Relaxed structures from a DFT study of interstitial O at the threading screw (c-type) dislocation in GaN (P63mc)

They can include metastable forms and reference structures, such as a clean host or a free molecule. Learned potentials proposed many of the starting structures, and made any amorphous part.

The defect in the dipole's cell (Ga336N336O, charge -2), relaxed in r2SCAN:
673
Lattice="17.5781 -19.2567 2.5678 20.6375 19.2567 -2.5087 0 0 10.3674" pbc="T T T"
N 15.375 13.296 -1.397
N 16.962 10.533 -1.335
N 23.304 10.569 -1.295
N 24.89 13.333 -1.295
N 20.135 10.552 -1.237
N 18.548 13.307 -1.199
N 21.717 13.328 -1.168
N 20.113 16.089 -0.978
N 23.29 16.096 -1.008
Ga 13.745 8.701 -0.909
Ga 26.502 8.746 -0.871
Ga 15.342 11.458 -0.799
Ga 16.934 8.707 -0.673
Ga 24.916 11.484 -0.728
Ga 15.335 5.952 -0.645
Ga 24.887 6.005 -0.633
Ga 20.126 8.723 -0.583
Ga 23.315 8.738 -0.648
Ga 18.532 11.463 -0.618
Ga 21.723 11.479 -0.594
Ga 16.933 14.212 -0.587
Ga 18.526 5.969 -0.487
Ga 21.709 5.989 -0.478
Ga 20.118 14.226 -0.475
Ga 23.313 14.229 -0.518
N 4.266 3.245 -0.268
Ga 16.933 3.215 -0.306
Ga 23.229 3.251 -0.279
Ga 18.506 16.98 -0.286
Ga 21.693 16.974 -0.253
Ga 20.101 3.23 -0.242
N 32.772 3.226 -0.143
Ga 12.192 0.459 0.026
Ga 15.375 0.466 0.006
Ga 18.552 0.471 0.03
Ga 21.712 0.482 0.055
Ga 24.838 0.507 0.056
N 7.503 3.23 0.053
N 9.261 0.385 0.232
Ga 2.642 2.291 0.206
Ga 17 -2.286 0.337
Ga 5.833 2.284 0.342
Ga 34.448 2.277 0.251
Ga 23.37 -2.268 0.415
N 31.191 5.97 0.439
N 28.224 -3.177 0.504
Ga 13.82 -2.287 0.488
Ga 31.2 2.257 0.525
N 9.054 5.95 0.503
Ga 26.538 -2.248 0.651
Ga 32.851 5.021 0.748
N 10.617 8.701 0.701
N 29.643 8.733 0.734
Ga 24.973 -5.021 0.804
N 8.946 -3.149 0.774
N 10.739 3.212 0.811
N 29.482 3.231 0.809
N 7.426 -5.926 0.918
Ga 12.239 -5.029 0.907
Ga 10.63 -2.249 0.938
Ga 9.051 2.381 0.872
Ga 7.395 5.031 0.868
N 12.217 5.943 0.979
N 28.02 5.99 0.957
N 13.787 8.693 1.046
Ga 10.647 -7.779 1.135
Ga 26.567 -7.78 1.09
N 31.359 -3.171 1.144
N 26.468 8.744 1.085
Ga 28.147 -4.995 1.2
Ga 8.984 7.779 1.153
N 15.386 11.432 1.153
N 24.891 11.502 1.228
N 5.811 -3.166 1.308
Ga 29.685 5.067 1.349
N 15.363 5.919 1.312
N 24.874 5.971 1.323
N 16.957 8.684 1.281
N 23.3 8.729 1.307
N 18.551 11.456 1.334
Ga 9.059 -4.99 1.36
N 13.792 3.136 1.45
Ga 10.58 5.022 1.395
N 20.13 8.706 1.371
N 21.719 11.485 1.359
N 16.979 14.207 1.363
N 23.306 14.256 1.436
Ga 7.474 -7.773 1.499
Ga 29.736 -7.787 1.451
N 34.529 -3.183 1.486
Ga 29.721 -2.193 1.549
N 26.402 3.205 1.461
N 18.539 5.934 1.468
N 21.711 5.953 1.476
Ga 12.159 7.786 1.543
N 20.135 14.242 1.478
Ga 28.1 7.816 1.566
Ga 31.322 -5.03 1.682
N 7.161 -0.376 1.656
N 16.957 3.167 1.652
N 20.127 3.184 1.715
N 23.286 3.194 1.678
Ga 13.752 10.536 1.65
Ga 26.514 10.572 1.725
N 18.547 17.007 1.667
N 21.715 17.007 1.701
Ga 5.871 -5.032 1.78
N 1.024 -0.404 1.815
N 4.165 -0.39 1.788
N 32.894 -0.387 1.766
N 36.063 -0.397 1.84
N 28.197 0.363 1.764
Ga 15.341 7.783 1.85
Ga 15.367 13.257 1.833
Ga 7.392 -2.257 1.884
Ga 28.059 2.307 1.917
Ga 13.745 5.027 1.879
Ga 26.504 5.08 1.887
Ga 24.917 7.822 1.877
Ga 16.946 10.528 1.895
Ga 23.325 10.567 1.937
Ga 24.921 13.323 1.935
N 12.245 0.288 1.982
N 15.405 0.395 1.962
N 18.576 0.42 1.986
N 21.756 0.431 2.013
N 24.951 0.432 2.018
Ga 18.537 7.793 2.013
Ga 21.729 7.81 2.025
Ga 20.136 10.548 1.994
Ga 18.542 13.286 2.03
Ga 32.907 -2.287 2.102
N 29.504 -0.273 2.074
Ga 12.223 2.217 2.061
Ga 16.94 5.043 2.117
Ga 23.32 5.069 2.133
Ga 21.724 13.312 2.062
N 18.637 -16.01 2.216
Ga 4.241 -2.278 2.174
N 2.639 2.354 2.16
N 34.486 2.365 2.205
Ga 20.132 5.055 2.194
Ga 23.313 16.064 2.221
N 15.434 -15.998 2.252
N 17.01 -2.336 2.292
N 20.2 -2.323 2.285
Ga 8.802 0.337 2.304
Ga 15.37 2.287 2.334
N 5.815 2.377 2.29
Ga 20.115 16.059 2.255
N 13.832 -2.362 2.439
N 23.403 -2.317 2.375
Ga 18.548 2.301 2.426
Ga 21.726 2.313 2.445
Ga 24.9 2.328 2.376
N 17.02 -13.27 2.467
N 20.228 -13.274 2.491
N 18.611 -5.068 2.494
N 21.809 -5.058 2.55
N 31.295 2.435 2.524
N 13.79 -13.283 2.587
N 18.618 -10.537 2.593
N 17.011 -7.809 2.625
N 20.216 -7.8 2.619
N 15.415 -5.08 2.587
N 26.632 -2.338 2.628
Ga 2.594 0.464 2.562
Ga 5.713 0.472 2.573
Ga 31.396 0.549 2.576
Ga 34.474 0.467 2.61
Ga 37.642 0.459 2.614
N 23.435 -13.285 2.684
N 15.405 -10.548 2.661
N 21.823 -10.539 2.679
Ga 16.997 -0.454 2.718
Ga 20.174 -0.444 2.733
N 32.852 5.143 2.693
Ga 17.026 -16.967 2.755
N 13.809 -7.816 2.786
N 23.415 -7.797 2.763
N 25.006 -5.049 2.76
Ga 13.839 -0.462 2.761
Ga 23.363 -0.428 2.775
Ga 26.575 -0.422 2.799
N 8.967 2.264 2.827
N 7.426 5.057 2.822
N 12.192 -10.539 2.887
N 25.019 -10.548 2.919
N 12.229 -5.093 2.859
N 10.677 -2.426 2.898
Ga 18.614 -14.215 3.028
N 26.601 -7.797 3.046
Ga 18.612 -3.2 2.994
Ga 21.8 -3.186 3.039
Ga 4.21 3.214 2.957
Ga 15.421 -14.216 3.071
Ga 21.799 -14.217 3.131
N 10.605 -7.773 3.093
Ga 15.439 -3.213 3.074
Ga 10.711 -0.54 3.108
Ga 32.941 3.242 3.063
N 9.03 7.763 3.111
Ga 17.02 -11.465 3.214
Ga 20.206 -11.461 3.227
Ga 17.025 -5.962 3.206
Ga 20.208 -5.948 3.192
N 28.198 -5.061 3.159
Ga 25 -3.163 3.22
Ga 15.428 -8.723 3.33
Ga 18.616 -8.708 3.252
Ga 21.799 -8.703 3.325
Ga 23.391 -5.939 3.326
N 9.008 -4.995 3.321
Ga 7.38 3.177 3.264
N 29.636 5.076 3.273
Ga 13.823 -11.478 3.353
Ga 23.387 -11.465 3.399
N 29.78 -7.806 3.407
Ga 13.85 -5.98 3.381
Ga 12.298 -3.246 3.366
N 10.626 4.966 3.357
Ga 24.976 -8.708 3.545
N 7.428 -7.754 3.457
N 29.921 -2.47 3.49
N 12.2 7.746 3.502
N 28.064 7.803 3.521
Ga 12.235 -8.714 3.558
Ga 26.558 -5.946 3.62
N 31.408 -5.102 3.627
N 13.785 10.516 3.607
Ga 10.644 -11.477 3.661
Ga 10.652 -5.941 3.724
N 5.843 -4.981 3.739
Ga 28.197 -3.224 3.733
Ga 8.978 5.924 3.728
Ga 31.303 5.953 3.677
N 26.483 10.566 3.68
N 7.43 -2.175 3.843
N 27.995 2.289 3.85
Ga 29.725 3.224 3.842
N 13.793 4.982 3.837
N 26.467 5.055 3.836
N 15.373 7.757 3.805
N 24.891 7.805 3.83
N 16.967 10.522 3.849
N 15.38 13.274 3.786
Ga 9.059 -8.7 3.899
Ga 28.147 -8.714 3.876
Ga 10.569 8.697 3.929
N 20.144 10.539 3.946
N 23.31 10.563 3.89
N 24.893 13.329 3.89
Ga 29.745 -5.969 4.038
Ga 9.076 -3.171 3.978
N 32.993 -2.301 4.039
N 12.241 2.172 4.006
Ga 10.564 3.134 4.004
N 18.551 7.774 3.966
N 21.724 7.792 3.977
Ga 29.707 8.717 3.963
N 18.565 13.279 3.982
N 21.721 13.323 4.017
Ga 7.473 -5.933 4.145
N 4.256 -2.233 4.129
Ga 29.757 -0.657 4.118
N 16.963 5.01 4.071
N 20.137 5.028 4.147
N 23.305 5.044 4.084
Ga 12.151 5.929 4.207
Ga 28.129 5.97 4.194
N 20.115 16.086 4.209
N 23.291 16.094 4.177
N 15.379 2.245 4.287
N 24.893 2.301 4.323
Ga 13.746 8.695 4.275
Ga 26.522 8.727 4.313
Ga 31.393 -3.303 4.381
N 18.554 2.266 4.379
N 21.728 2.281 4.398
Ga 15.344 11.442 4.385
Ga 5.891 -3.177 4.533
N 31.382 0.385 4.492
N 2.656 0.505 4.515
N 5.857 0.534 4.505
Ga 15.34 5.948 4.54
Ga 16.938 8.699 4.511
Ga 23.328 8.728 4.537
Ga 24.922 11.477 4.457
N 34.511 0.517 4.554
N 37.69 0.503 4.566
Ga 24.93 5.987 4.554
Ga 20.135 8.713 4.602
Ga 18.541 11.445 4.566
Ga 21.727 11.474 4.589
Ga 16.952 14.17 4.597
N 17.036 -16.909 4.705
Ga 34.527 -3.234 4.713
N 13.775 -0.51 4.717
N 16.974 -0.49 4.672
N 20.156 -0.478 4.686
N 23.317 -0.471 4.727
Ga 13.738 3.198 4.672
Ga 26.56 3.254 4.655
Ga 18.538 5.963 4.698
Ga 21.733 5.978 4.707
Ga 20.12 14.223 4.707
Ga 23.315 14.226 4.665
N 26.419 -0.464 4.75
N 18.599 -3.223 4.948
Ga 7.506 -0.407 4.896
N 4.276 3.247 4.912
Ga 16.948 3.213 4.879
Ga 20.141 3.227 4.942
Ga 23.333 3.248 4.901
Ga 18.492 16.989 4.891
Ga 21.691 16.974 4.93
N 15.418 -14.154 5.022
N 18.618 -14.163 4.981
N 15.392 -3.231 5.03
N 21.805 -3.216 4.996
Ga 1.052 -0.452 5.05
Ga 4.257 -0.449 5.023
Ga 28.041 0.549 4.979
N 32.976 3.316 4.96
N 21.811 -14.163 5.084
N 20.214 -5.957 5.146
Ga 32.931 -0.542 5.055
N 10.466 -0.409 5.088
Ga 36.075 -0.444 5.105
N 17.016 -11.427 5.166
N 20.217 -11.43 5.18
N 18.615 -8.694 5.204
N 17.007 -5.961 5.16
N 25.018 -3.209 5.18
Ga 12.195 0.459 5.209
Ga 15.381 0.466 5.19
Ga 18.565 0.471 5.214
Ga 21.74 0.486 5.239
Ga 24.895 0.519 5.232
N 7.508 3.231 5.236
N 13.812 -11.421 5.307
N 15.409 -8.694 5.283
N 21.818 -8.698 5.279
N 13.796 -5.96 5.338
N 23.419 -5.958 5.282
N 12.166 -3.207 5.329
Ga 18.616 -16.044 5.441
N 23.415 -11.447 5.353
N 9.265 0.387 5.416
Ga 2.655 2.292 5.387
Ga 15.437 -16.048 5.455
N 12.2 -8.694 5.514
N 25.015 -8.716 5.501
Ga 17.006 -2.284 5.521
Ga 20.195 -2.275 5.513
Ga 5.839 2.285 5.525
Ga 34.517 2.311 5.511
N 10.608 -11.446 5.618
N 26.616 -5.959 5.579
Ga 23.387 -2.257 5.6
Ga 31.512 2.145 5.564
N 31.238 5.976 5.634
Ga 17.018 -13.296 5.696
Ga 20.2 -13.292 5.719
N 10.589 -5.934 5.683
Ga 18.611 -5.032 5.724
N 28.247 -3.175 5.689
Ga 13.823 -2.286 5.671
N 29.863 3.158 5.724
N 9.056 5.95 5.687
Ga 13.835 -13.293 5.825
Ga 18.612 -10.539 5.822
N 28.191 -8.736 5.833
Ga 20.207 -7.782 5.849
Ga 15.425 -5.039 5.817
Ga 21.8 -5.023 5.779
Ga 26.578 -2.22 5.831
Ga 23.38 -13.3 5.91
Ga 15.427 -10.543 5.891
Ga 21.797 -10.539 5.908
N 9.017 -8.696 5.856
Ga 17.02 -7.789 5.856
Ga 32.889 5.012 5.937
N 10.619 8.701 5.885
N 29.656 8.729 5.919
Ga 13.832 -7.793 6.017
Ga 23.393 -7.78 5.991
N 29.778 -5.977 5.993
Ga 24.983 -5.008 5.986
N 8.947 -3.149 5.957
N 10.742 3.213 5.995
Ga 24.98 -10.551 6.146
Ga 12.241 -10.545 6.116
N 7.427 -5.926 6.102
Ga 12.241 -5.027 6.091
Ga 10.631 -2.249 6.122
Ga 9.054 2.382 6.056
Ga 7.398 5.031 6.052
N 28.102 5.928 6.143
N 12.22 5.943 6.163
N 13.789 8.692 6.23
Ga 10.649 -7.775 6.319
Ga 26.567 -7.779 6.273
N 31.367 -3.227 6.313
Ga 8.985 7.779 6.337
N 26.49 8.72 6.266
N 15.389 11.43 6.338
Ga 28.152 -4.996 6.383
N 24.898 11.493 6.411
Ga 9.06 -4.989 6.544
N 5.812 -3.166 6.492
Ga 29.758 4.9 6.494
N 15.367 5.918 6.496
N 24.918 5.94 6.509
N 16.961 8.682 6.465
N 23.314 8.716 6.491
N 18.553 11.454 6.52
N 21.723 11.479 6.543
Ga 29.733 -7.798 6.635
N 13.796 3.136 6.633
N 26.606 3.137 6.619
Ga 10.581 5.023 6.579
N 20.137 8.702 6.555
N 16.978 14.207 6.553
N 23.307 14.253 6.62
Ga 7.476 -7.774 6.684
N 34.564 -3.255 6.662
Ga 29.768 -2.214 6.741
N 18.547 5.931 6.652
N 21.73 5.944 6.661
Ga 12.16 7.786 6.727
Ga 28.127 7.772 6.733
N 20.135 14.24 6.662
N 7.165 -0.376 6.84
N 16.966 3.166 6.835
Ga 13.753 10.536 6.835
N 18.539 17.003 6.85
Ga 31.321 -5.062 6.861
N 32.927 -0.607 6.94
N 20.151 3.18 6.897
N 23.351 3.18 6.854
Ga 26.522 10.556 6.904
N 21.711 17.007 6.885
Ga 5.872 -5.033 6.964
N 1.028 -0.405 7.004
N 4.17 -0.392 6.973
N 36.055 -0.391 7.046
N 28.193 0.299 6.953
Ga 15.343 7.783 7.033
Ga 15.367 13.256 7.018
Ga 7.392 -2.257 7.068
N 15.408 0.395 7.146
Ga 13.747 5.027 7.063
Ga 26.559 5.023 7.051
Ga 24.936 7.8 7.056
Ga 16.948 10.527 7.08
Ga 23.331 10.559 7.118
Ga 24.922 13.317 7.117
N 12.247 0.288 7.165
N 18.582 0.42 7.169
N 21.768 0.428 7.195
N 24.97 0.409 7.195
N 32.335 1.854 7.182
Ga 12.226 2.217 7.244
Ga 18.541 7.791 7.196
Ga 21.738 7.803 7.207
Ga 20.138 10.546 7.178
Ga 18.542 13.287 7.215
Ga 21.725 13.309 7.244
Ga 32.935 -2.39 7.302
N 29.482 -0.333 7.259
Ga 28.25 2.196 7.264
N 2.672 2.353 7.342
Ga 16.945 5.042 7.3
Ga 23.345 5.055 7.313
N 15.48 -15.999 7.397
N 18.659 -16.006 7.391
Ga 4.242 -2.279 7.358
N 34.722 2.43 7.442
Ga 20.143 5.052 7.376
Ga 20.111 16.059 7.432
Ga 23.31 16.063 7.403
N 17.012 -2.335 7.475
N 20.204 -2.322 7.468
Ga 8.804 0.338 7.488
Ga 15.375 2.288 7.516
Ga 24.986 2.307 7.536
N 5.829 2.377 7.474
N 17.03 -13.269 7.648
N 13.833 -2.362 7.623
N 23.407 -2.319 7.558
Ga 18.56 2.301 7.606
Ga 21.758 2.311 7.621
N 20.233 -13.273 7.674
N 18.612 -5.066 7.677
N 21.81 -5.059 7.733
Ga 2.596 0.465 7.745
Ga 34.296 0.528 7.703
N 13.82 -13.263 7.783
N 15.414 -10.538 7.845
N 18.621 -10.536 7.775
N 17.014 -7.805 7.809
N 20.217 -7.799 7.802
N 15.416 -5.078 7.77
N 26.637 -2.355 7.81
Ga 5.716 0.472 7.756
Ga 37.625 0.468 7.788
Ga 17.053 -16.96 7.93
N 23.438 -13.284 7.867
N 21.824 -10.539 7.862
N 23.415 -7.798 7.946
N 25.006 -5.054 7.94
Ga 13.841 -0.461 7.945
Ga 17.001 -0.453 7.901
Ga 20.179 -0.442 7.916
Ga 31.087 0.773 7.879
N 32.835 5.087 7.909
N 13.812 -7.813 7.97
N 12.229 -5.092 8.043
Ga 23.369 -0.427 7.96
Ga 26.565 -0.441 8.001
N 8.973 2.265 8.012
N 7.429 5.059 8.006
N 12.201 -10.532 8.073
N 25.02 -10.549 8.102
N 10.677 -2.425 8.082
Ga 4.228 3.215 8.142
Ga 18.622 -14.214 8.212
N 26.601 -7.8 8.229
Ga 18.614 -3.199 8.177
Ga 21.802 -3.186 8.222
O 29.927 2.278 8.154
Ga 33.01 3.189 8.241
Ga 15.436 -14.223 8.253
Ga 21.803 -14.217 8.315
N 10.606 -7.772 8.277
N 28.198 -5.07 8.341
Ga 15.44 -3.211 8.258
Ga 10.713 -0.54 8.292
N 9.032 7.765 8.295
Ga 17.024 -11.464 8.395
Ga 20.208 -11.46 8.41
Ga 18.617 -8.707 8.434
Ga 17.027 -5.959 8.39
Ga 20.209 -5.947 8.375
Ga 24.999 -3.17 8.403
Ga 7.386 3.178 8.449
Ga 13.834 -11.468 8.537
Ga 15.432 -8.718 8.514
Ga 21.799 -8.703 8.508
Ga 23.391 -5.94 8.509
N 9.007 -4.995 8.505
N 10.627 4.968 8.54
N 29.528 5.053 8.494
Ga 23.388 -11.465 8.582
N 7.431 -7.757 8.641
N 29.782 -7.808 8.592
Ga 13.85 -5.978 8.566
Ga 12.299 -3.245 8.55
Ga 12.237 -8.713 8.743
Ga 24.976 -8.709 8.728
N 29.92 -2.492 8.687
N 12.201 7.75 8.685
N 28.037 7.829 8.692
Ga 10.653 -11.487 8.85
Ga 26.557 -5.95 8.803
N 31.411 -5.104 8.813
Ga 31.237 5.9 8.849
N 13.786 10.525 8.79
Ga 10.651 -5.941 8.907
N 5.842 -4.983 8.923
Ga 28.187 -3.234 8.911
Ga 8.98 5.926 8.912
N 26.476 10.577 8.861
N 7.428 -2.175 9.027
N 13.79 4.984 9.02
N 26.406 5.045 9.015
N 15.371 7.762 8.989
N 24.877 7.815 9.011
Ga 9.061 -8.706 9.083
Ga 28.148 -8.714 9.06
N 18.544 7.781 9.149
Ga 10.571 8.701 9.113
Ga 29.696 8.711 9.143
Ga 29.746 -5.969 9.222
Ga 9.074 -3.171 9.162
N 12.238 2.173 9.189
N 27.593 2.182 9.208
Ga 10.562 3.135 9.186
N 21.713 7.8 9.159
Ga 7.473 -5.936 9.329
N 32.98 -2.301 9.27
N 4.253 -2.233 9.314
Ga 29.681 -0.694 9.332
N 16.955 5.012 9.254
N 20.119 5.031 9.329
N 23.271 5.046 9.268
Ga 29.135 3.358 9.359
Ga 12.149 5.932 9.39
Ga 28.044 6.026 9.37
N 15.369 2.245 9.469
N 24.711 2.258 9.48
Ga 31.386 -3.307 9.578
N 18.528 2.263 9.559
N 21.659 2.271 9.572
Ga 5.888 -3.178 9.716
N 2.645 0.506 9.699
N 5.851 0.534 9.689
N 34.458 0.517 9.697
N 37.666 0.506 9.749
N 31.258 0.455 9.812
N 17.122 -16.904 9.882
Ga 34.523 -3.228 9.901
N 13.771 -0.511 9.901
N 16.965 -0.492 9.855
N 20.136 -0.485 9.869
N 23.275 -0.49 9.911
Ga 13.732 3.2 9.855
Ga 26.272 3.27 9.9
N 26.328 -0.536 9.96
N 18.592 -3.226 10.132
Ga 32.868 -0.478 10.149
Ga 7.502 -0.408 10.079
N 18.632 -14.157 10.168
N 15.449 -14.125 10.21
N 15.388 -3.233 10.214
N 21.791 -3.226 10.178
Ga 1.036 -0.449 10.225
Ga 4.249 -0.448 10.205
Ga 36.039 -0.438 10.232
Ga 27.922 0.499 10.177
N 21.819 -14.161 10.269
N 17.022 -11.412 10.349
N 17.003 -5.963 10.344
N 20.209 -5.959 10.329
N 10.463 -0.41 10.271
N 20.22 -11.426 10.364
N 18.615 -8.69 10.387
N 24.992 -3.236 10.362
N 13.805 -11.432 10.492
N 23.417 -11.445 10.537
N 15.405 -8.698 10.468
N 21.817 -8.7 10.462
N 13.793 -5.964 10.522
N 23.412 -5.967 10.465
N 12.164 -3.209 10.513
Ga 18.663 -16.04 10.628
Ga 15.572 -16.009 10.668
N 12.194 -8.707 10.7
N 25.015 -8.717 10.685
Ga 20.186 -2.279 10.696
N 10.592 -11.479 10.809
N 26.613 -5.961 10.763
Ga 17.036 -13.273 10.88
Ga 20.209 -13.286 10.904
N 10.588 -5.937 10.867
Ga 18.607 -5.035 10.907
Ga 13.831 -13.309 10.997
Ga 18.616 -10.532 11.007
N 9.015 -8.7 11.04
N 28.194 -8.731 11.017
Ga 17.017 -7.791 11.04
Ga 20.207 -7.782 11.032
Ga 15.421 -5.042 11.001
Ga 21.795 -5.028 10.962
Ga 23.385 -13.299 11.094
Ga 15.422 -10.548 11.074
Ga 21.799 -10.538 11.092
Ga 13.827 -7.8 11.2
Ga 23.39 -7.784 11.176
N 29.782 -5.959 11.179
Ga 12.227 -10.565 11.297
Ga 24.981 -10.55 11.33
